Within transition-state theory on HSE06-D3(BJ)//r²SCAN+rVV10, the reaction [C2H3O2]* + HfCpCl3 → Cl* + [C2H3O2]Hf(C5H5)Cl2 (HfCpCl3 = trichloro(cyclopentadienyl)hafnium) at a full inhibitor layer of acetic acid (bound by AcOH + OH* → C2H3O2* + H2O; 3.4 per nm²), less one molecule per cell, on amorphous SiO₂ with 4.1 OH/nm² (1.45 nm² cell, gas at 10 Pa) (remark: not checked against measurements; an unconfirmed saddle; one patch of a glass that a learned potential made; the slab has a lower form; with estimated vibrations) is found to have a log₁₀ of the net reaction rate per surface site (s⁻¹) at 150 °C, side reactions ignored of -3.8, a log₁₀ of the net reaction rate per surface site (s⁻¹) at 250 °C, side reactions ignored of -3.2 and a log₁₀ of the net reaction rate per surface site (s⁻¹) at 350 °C, side reactions ignored of -2.8.